{"formula": "hydroxylated rutile SnO2(110), with 4.7 terminal OH and 4.7 bridging OH per nm²", "case": "reaction O-H* + MoOCl4 → O-MoCl4(OH)*, simulation cell cross-section 1.29 nm²", "xc": "rev-vdW-DF2//r²SCAN+rVV10", "remark": "r2SCAN+rVV10 missed its lab check on barriers; other bonds change too; sensitive to the slab's thickness; the saddle may be that of another motion", "apparent barrier (transition state vs. separated reactants) [eV]": -0.14}
{"formula": "bare (100) face of TiN", "case": "reaction [C6H6N]* + WCl5 → Cl* + [C6H6N]WCl4 at a full inhibitor layer of aniline (bound by aniline → C6H6N* + ½ H2; 4.5 per nm²), simulation cell cross-section 1.78 nm²", "xc": "optB88-vdW//r²SCAN+rVV10", "remark": "not checked against measurements; from a constrained structure, not a true saddle; the top may be a constrained point on the way into the layer", "apparent barrier (transition state vs. separated reactants) [eV]": 1.10}
{"formula": "clean Cu(111)", "case": "reaction [C6H6N]* + NiCp2 → C5H5* + [C6H6N]Ni(C5H5) (NiCp2 = bis(cyclopentadienyl)nickel) at a full inhibitor layer of aniline (bound by aniline → C6H6N* + ½ H2; 5.4 per nm²), less one molecule per cell,, simulation cell cross-section 1.48 nm²", "xc": "optB88-vdW//r²SCAN+rVV10", "remark": "not checked against measurements; a higher saddle may lie on the way; a lower path may exist; an inhibitor lifts off the surface, over an unknown barrier; from a constrained structure, not a true saddle", "apparent barrier (transition state vs. separated reactants) [eV]": 2.50, "surface reaction barrier starting from the adsorbed state [eV]": 3.23}
{"formula": "amorphous Ta2O5 with 4.7 OH per nm²", "case": "reaction O-[C5H13O2Si]* + MoCl5 → O-MoCl4* + [C5H13O2Si]Cl at a full inhibitor layer of trimethoxy(propyl)silane (bound by Si(nPr)(OMe)3 + H* → SiC5H13O2* + CH4O; 1.6 per nm²), less one molecule per cell,, 1.27 nm² cell", "xc": "r²SCAN+rVV10", "remark": "not checked against measurements; a higher saddle may lie on the way; from a constrained structure, not a true saddle; one patch of a glass that a learned potential made; the slab has a lower form", "apparent barrier (transition state vs. separated reactants) [eV]": 1.52, "surface reaction barrier starting from the adsorbed state [eV]": 2.93}
{"formula": "a-SiO2 slab with 4.1 surface OH per nm²", "case": "reaction O-H* + Ta(NtBu)(NMe2)3 → O-Ta(NtBu)(NMe2)2* + HNMe2 (Ta(NtBu)(NMe2)3 = (tert-butylimido)tris(dimethylamido)tantalum) at a full inhibitor layer of (dimethylamino)trimethylsilane (bound by SiMe3(NMe2) + H* → SiC3H9* + C2H7N; 2.8 per nm²), simulation cell cross-section 1.45 nm²", "xc": "optB88-vdW//r²SCAN+rVV10", "remark": "not checked against measurements; from a constrained structure, not a true saddle; one patch of a glass that a learned potential made; the slab has a lower form", "apparent barrier (transition state vs. separated reactants) [eV]": 1.06, "surface reaction barrier starting from the adsorbed state [eV]": 1.99, "transition-state energy difference between the inhibited and uninhibited surfaces (inhibited − uninhibited, each at its best site) [eV]": 2.65}
{"formula": "wurtzite CoO(0001) with 5.7 bridging OH per nm² (a model of cobalt's native oxide)", "case": "reaction [C4H9S]* + Ru(tmm)(CO)3 → [C4H9S]Ru(tmm)(CO)2* + CO (Ru(tmm)(CO)3 = tricarbonyl(trimethylenemethane)ruthenium) at a full inhibitor layer of butanethiol (bound by BuSH + OH* → C4H9S* + H2O; 5.7 per nm²), 1.40 nm² cell", "xc": "HSE06-D3(BJ)//r²SCAN+rVV10", "remark": "not checked against measurements; from a constrained structure, not a true saddle", "apparent barrier (transition state vs. separated reactants) [eV]": 6.14, "surface reaction barrier starting from the adsorbed state [eV]": 6.48}
{"formula": "NH2/NH-terminated amorphous Si3N4 (4.3 NH2/nm², 4.3 NH/nm²)", "case": "reaction N-H* + Ru(EtCp)2 → N-Ru(EtCp)* + EtCpH (Ru(EtCp)2 = bis(ethylcyclopentadienyl)ruthenium) at a full inhibitor layer of pinacolborane (bound by HBpin + H* → BC6H12O2* + H2; 1.7 per nm²), less one molecule per cell,, simulation cell cross-section 1.16 nm²", "xc": "optB88-vdW//r²SCAN+rVV10", "remark": "not checked against measurements; its edge-sharing tetrahedra may be unusually reactive; one patch of a glass that a learned potential made; the slab has a lower form", "apparent barrier (transition state vs. separated reactants) [eV]": 0.86, "surface reaction barrier starting from the adsorbed state [eV]": 2.35, "transition-state energy difference between the inhibited and uninhibited surfaces (inhibited − uninhibited, each at its best site) [eV]": -0.44, "ΔE_rxn (separated reactants → adsorbed products) [eV]": 0.46, "reaction energy from the separated reactants to the separated products [eV]": 1.73}
{"formula": "a-Al2O3 slab with 7.2 surface OH per nm²", "case": "reaction O-[C3H9Si]* + InCp → O-In* + [C3H9Si]C5H5 (InCp = (cyclopentadienyl)indium) at a full inhibitor layer of (dimethylamino)trimethylsilane (bound by SiMe3(NMe2) + H* → SiC3H9* + C2H7N; 2.7 per nm²), simulation cell cross-section 1.11 nm²", "xc": "optB88-vdW//r²SCAN+rVV10", "remark": "not checked against measurements; an unconfirmed saddle; one patch of a glass that a learned potential made; the slab has a lower form", "apparent barrier (transition state vs. separated reactants) [eV]": 1.69, "surface reaction barrier starting from the adsorbed state [eV]": 2.42}
{"formula": "Si(110), with one H on each top Si atom", "case": "reaction Si-H* + RuO4 → Si-(RuO4·H)*, 1.25 nm² cell", "xc": "rev-vdW-DF2//r²SCAN+rVV10", "remark": "r2SCAN+rVV10 missed its lab check on barriers; a lower path may exist", "apparent barrier (transition state vs. separated reactants) [eV]": -0.20}
{"formula": "clean Co(0001)", "case": "reaction [C4H10O3P]* + Ru(tmm)(CO)3 → [C4H10O3P]Ru(tmm)(CO)2* + CO (Ru(tmm)(CO)3 = tricarbonyl(trimethylenemethane)ruthenium) at a full inhibitor layer of butylphosphonic acid (bound by BuPO3H2 → PC4H10O3* + ½ H2; 5.4 per nm²), simulation cell cross-section 1.47 nm²", "xc": "rev-vdW-DF2//r²SCAN+rVV10", "remark": "not checked against measurements; a structure isn't fully relaxed; from a constrained structure, not a true saddle", "apparent barrier (transition state vs. separated reactants) [eV]": 6.78, "surface reaction barrier starting from the adsorbed state [eV]": 7.07}
{"formula": "model Ru native oxide: disordered RuO2 overlayer on Ru(0001), 3.8 OH per nm²", "case": "reaction O-H* + CoCp2 → O-Co(C5H5)* + CpH (CoCp2 = bis(cyclopentadienyl)cobalt), simulation cell cross-section 1.57 nm²", "xc": "optB88-vdW//r²SCAN+rVV10", "remark": "r2SCAN+rVV10 missed its lab check on barriers; its electronic state is in doubt; one patch of a glass that a learned potential made", "apparent barrier (transition state vs. separated reactants) [eV]": -0.34}
{"formula": "clean W(110)", "case": "reaction Mo(NtBu)2(NMe2)2 → Mo(NtBu)2(NMe2)* + NMe2* (Mo(NtBu)2(NMe2)2 = bis(tert-butylimido)bis(dimethylamido)molybdenum) at a full inhibitor layer of butanethiol (bound by BuSH → C4H9S* + ½ H2; 6.1 per nm²), less one molecule per cell,, simulation cell cross-section 1.48 nm²", "xc": "optB88-vdW//r²SCAN+rVV10", "remark": "not checked against measurements; a surface atom is drawn up, over an unknown barrier; from a constrained structure, not a true saddle; the reference layer relaxed to a lower form", "apparent barrier (transition state vs. separated reactants) [eV]": 5.50, "surface reaction barrier starting from the adsorbed state [eV]": 6.55, "transition-state energy difference between the inhibited and uninhibited surfaces (inhibited − uninhibited, each at its best site) [eV]": 10.30}
{"formula": "clean Ru(0001)", "case": "reaction [C4H9S]* + TiBr4 → Br* + [C4H9S]TiBr3 at a full inhibitor layer of butanethiol (bound by BuSH → C4H9S* + ½ H2; 5.7 per nm²), less one molecule per cell,, simulation cell cross-section 1.57 nm²", "xc": "rev-vdW-DF2//r²SCAN+rVV10", "remark": "not checked against measurements; from a constrained structure, not a true saddle; the products lie above the transition state; the top may be a constrained point on the way into the layer", "apparent barrier (transition state vs. separated reactants) [eV]": 0.14}
{"formula": "clean amorphous HfO2", "case": "reaction [C6H5N]H* + Hf(NMe2)4 → [C6H5N]Hf(NMe2)3* + HNMe2 (Hf(NMe2)4 = tetrakis(dimethylamido)hafnium) at a full inhibitor layer of aniline (bound by aniline → C6H6N* + H*; 1.7 per nm²), less one molecule per cell,, simulation cell cross-section 1.19 nm²", "xc": "optB88-vdW//r²SCAN+rVV10", "remark": "not checked against measurements; one patch of a glass that a learned potential made; the reference layer relaxed to a lower form", "apparent barrier (transition state vs. separated reactants) [eV]": -1.78, "surface reaction barrier starting from the adsorbed state [eV]": 1.21, "ΔE_rxn (separated reactants → adsorbed products) [eV]": -2.66, "reaction energy from the separated reactants to the separated products [eV]": -1.91}
{"formula": "clean Mo(110)", "case": "reaction CoCp2 → Co(C5H5)* + C5H5* (CoCp2 = bis(cyclopentadienyl)cobalt), simulation cell cross-section 1.12 nm²", "xc": "rev-vdW-DF2//r²SCAN+rVV10", "remark": "r2SCAN+rVV10 missed its lab check on barriers; from a constrained structure, not a true saddle", "apparent barrier (transition state vs. separated reactants) [eV]": -2.94}
{"formula": "amorphous MoO3 with an OH density of 4.1 nm⁻², as a model of native Mo oxide", "case": "reaction Ru(tmm)(CO)3 → Ru(tmm)(CO)2* + CO (Ru(tmm)(CO)3 = tricarbonyl(trimethylenemethane)ruthenium) at a full inhibitor layer of ethanol (bound by EtOH + OH* → C2H5O* + H2O; 3.4 per nm²), less one molecule per cell,, simulation cell cross-section 1.46 nm²", "xc": "optB88-vdW//r²SCAN+rVV10", "remark": "not checked against measurements; from a constrained structure, not a true saddle; one patch of a glass that a learned potential made", "apparent barrier (transition state vs. separated reactants) [eV]": 0.59, "surface reaction barrier starting from the adsorbed state [eV]": 1.50, "transition-state energy difference between the inhibited and uninhibited surfaces (inhibited − uninhibited, each at its best site) [eV]": 0.11}